At the TASK level, an As vacancy near the As-terminated In₀.₅Ga₀.₅As(001)/Al₂O₃ interface (interface 1 (Al₂O₃ on the upper As-terminated (001) face of In₀.₅Ga₀.₅As), 9.7 Å into In₀.₅Ga₀.₅As, bonded to 2 Ga + 2 In) (remark: one site in one model; one charge is only metastable; the same calculation in HSE06 missed its lab check) shows a (+3/+2) charge transition level above the VBM of In₀.₅Ga₀.₅As of -0.41 eV, a (+3/+1) charge transition level above the VBM of In₀.₅Ga₀.₅As of -0.65 eV and a (+2/+1) charge transition level above the VBM of In₀.₅Ga₀.₅As of -0.89 eV.